Task: estimate the PET-OMat-S (machine-learned potential) result for clinopyroxene SrCoGe2O6.
Answer: K_0 93 GPa

Q: What does PBEsol give for a (110)-oriented Sc4AgZn surface (P4/mmm) (6.9 Å thick film)?
A: The average DOS within approximately ±0.2 eV of the Fermi level is 1.435 states/eV per atom.

Task: estimate the HSE06 result for a (100)-oriented Pb3Sn2S4Se surface (I4mm) (6.2 Å thick film).
Answer: surface energy per unit area 0.4 J m⁻²

Task: estimate the PBEsol result for a neutral iron vacancy (site 1 of 4) in Fe4Co3PtNi2 (Amm2) (50-atom cell, chemical potentials of the pure elements).
Answer: ΔE_f 2.1 eV